Task: estimate the r2SCAN result for Co2MnV (Fm-3m).
Answer: net spin moment 1.48 μB per atom

Task: estimate the vdW-DF-cx result for SnBaNa2S4 (I-42m).
Answer: heat of formation -1.24 eV/atom